Computed values

corundum (aluminium oxide), interstitial oxygen complexed with silicon incorporated on the aluminum sublattice, q = -3, point group C1 by r²SCAN (remark: may depend on the cell's size and k-points) -> interatomic distance d_Si–O from the defect Si, averaged over 3 adjacent O atoms 1.758 Å, minimum O-Al bond distance at the defect site 1.768 Å, total spin moment m_spin 0 μ_B